DFT results

crystal, case, theory, remark, O 1s XPS binding energy shift (initial-state approximation) referenced to the mean of all O sites in the defect-free film [eV], initial-state oxygen 1s core-electron binding energy minus that of the same atom without the defect [eV]
amorphous gallium-zinc oxide (1:5 Ga:Zn), "O atom (bonded to 4 Zn; 3.00 Å from the defect) at an O vacancy (charge 0; the missing O was bonded to 1 Ga and 2 Zn; nearest metals Ga at 1.5 Å, Zn at 1.5 Å, Zn at 1.8 Å, Ga at 3.1 Å and Zn at 3.2 Å)", r²SCAN, not checked against measurements; a learned potential made the glass; with the core hole its sign may differ, -0.05, 0.07
amorphous Ga-Zn oxide (Ga:Zn = 5:1), "O atom (bonded to 2 Ga and 2 Zn; 3.52 Å from the defect) at interstitial H (charge -1; as a hydroxyl; nearest metals Ga at 2.4 Å, Ga at 2.5 Å, Ga at 2.6 Å, Ga at 2.6 Å and Ga at 2.9 Å)", r²SCAN, "not checked against measurements; a learned potential made the glass; metals trap two of the electrons; includes a lasting rearrangement of the glass; without the cell's charged background, about 0.2 eV higher per unit of positive charge; with the core hole its sign may differ", -0.15, 0.30
amorphous In-Ga-Zn oxide (In:Ga:Zn = 5:1:6), "O atom (bonded to 4 In; 2.89 Å from the defect) at an O vacancy holding one H (charge +1; as H on metal; the missing O was bonded to 2 In and 2 Zn; nearest metals Zn at 1.7 Å, In at 2.0 Å, In at 2.6 Å, Zn at 2.8 Å and Zn at 3.0 Å)", r²SCAN, "not checked against measurements; a learned potential made the glass; without the cell's charged background, about 0.2 eV higher per unit of positive charge; with the core hole its sign may differ", 0.07, -0.09
amorphous 3:1:1 indium-gallium-zinc oxide, "O atom (bonded to 3 In; to 4 In without the defect; 3.42 Å from the defect) at an O vacancy (charge +2; the missing O was bonded to 4 In; nearest metals In at 2.2 Å, In at 2.6 Å, In at 2.7 Å, In at 3.1 Å and In at 3.6 Å)", r²SCAN, "not checked against measurements; a learned potential made the glass; without the cell's charged background, about 0.2 eV higher per unit of positive charge; with the core hole its sign may differ", -0.52, -0.40
amorphous In-Ga-Zn oxide (In:Ga:Zn = 2:3:1), "O atom (bonded to 3 In and 1 Zn; 3.14 Å from the defect) at an O vacancy (charge +2; the missing O was bonded to 4 In; nearest metals In at 2.2 Å, In at 2.4 Å, In at 2.6 Å, Ga at 2.7 Å and In at 2.8 Å)", r²SCAN, "not checked against measurements; a learned potential made the glass; without the cell's charged background, about 0.2 eV higher per unit of positive charge; with the core hole its sign may differ", 0.23, 0.16
amorphous gallium-zinc oxide (2:1 Ga:Zn), "O atom (bonded to 2 Ga and 1 Zn; 2.49 Å from the defect) at interstitial H (charge -1; as H on metal; nearest metals Ga at 1.6 Å, Zn at 2.1 Å, Zn at 2.8 Å, Ga at 2.9 Å and Zn at 3.5 Å)", r²SCAN, "not checked against measurements; a learned potential made the glass; usually not the lowest form at this charge; includes a lasting rearrangement of the glass; without the cell's charged background, about 0.2 eV higher per unit of positive charge; with the core hole its sign may differ", -0.42, -0.24
amorphous 1:3:2 indium-gallium-zinc oxide, "O atom (bonded to 1 In and 2 Zn; 3.95 Å from the defect) at an O vacancy (charge 0; the missing O was bonded to 2 In, 1 Ga and 1 Zn; nearest metals In at 1.8 Å, Zn at 1.9 Å, In at 2.3 Å, Zn at 3.2 Å and Ga at 3.2 Å)", r²SCAN, not checked against measurements; a learned potential made the glass; includes a lasting rearrangement of the glass; with the core hole its sign may differ, -0.65, 0.06
amorphous 1:2:1 indium-gallium-zinc oxide, "O atom (bonded to 3 Ga; 3.28 Å from the defect) at an O vacancy holding one H (charge +1; as H on metal; the missing O was bonded to 2 Ga and 1 Zn; nearest metals Ga at 1.7 Å, Zn at 2.2 Å, Ga at 2.9 Å, Ga at 3.0 Å and Zn at 3.3 Å)", r²SCAN, "not checked against measurements; a learned potential made the glass; includes a lasting rearrangement of the glass; without the cell's charged background, about 0.2 eV higher per unit of positive charge; with the core hole its sign may differ", 0.44, 0.20
amorphous In-Ga-Zn oxide (In:Ga:Zn = 2:1:3), "O atom (bonded to 2 Ga and 1 Zn; to 1 Ga and 2 Zn without the defect; 3.64 Å from the defect) at an O vacancy holding one H (charge +1; as H on metal; the missing O was bonded to 1 In, 1 Ga and 1 Zn; nearest metals Zn at 1.9 Å, In at 2.2 Å, In at 3.0 Å, Zn at 3.1 Å and Zn at 3.1 Å)", r²SCAN, "not checked against measurements; a learned potential made the glass; includes a lasting rearrangement of the glass; without the cell's charged background, about 0.2 eV higher per unit of positive charge; with the core hole its sign may differ", 0.42, 0.64
amorphous indium-gallium oxide (3:1 In:Ga), "O atom (bonded to 4 In; 3.86 Å from the defect) at interstitial H (charge -1; as a hydroxyl; nearest metals In at 2.5 Å, In at 2.5 Å, In at 2.6 Å, In at 2.8 Å and In at 3.2 Å)", r²SCAN, "not checked against measurements; a learned potential made the glass; metals trap two of the electrons, and in HSE06 such forms are almost never as stable as charge +1; includes a lasting rearrangement of the glass; without the cell's charged background, about 0.2 eV higher per unit of positive charge; with the core hole its sign may differ", 0.37, 0.71
amorphous In-Ga oxide (In:Ga = 1:2), "O atom (bonded to 1 In and 2 Ga; 3.30 Å from the defect) at an O vacancy (charge 0; the missing O was bonded to 2 In and 1 Ga; nearest metals Ga at 1.6 Å, In at 1.7 Å, In at 2.7 Å, In at 2.9 Å and Ga at 3.4 Å)", r²SCAN, not checked against measurements; a learned potential made the glass; with the core hole its sign may differ, 0.36, 0.02
amorphous In-Zn oxide (In:Zn = 1:3), "O atom (bonded to 2 In and 2 Zn; 3.28 Å from the defect) at an O vacancy holding two H (charge 0; as two H on metals; the missing O was bonded to 3 In and 1 Zn; nearest metals In at 1.7 Å, Zn at 2.3 Å, In at 2.4 Å, In at 2.7 Å and In at 3.6 Å)", r²SCAN, not checked against measurements; a learned potential made the glass; with the core hole its sign may differ, -0.21, -0.05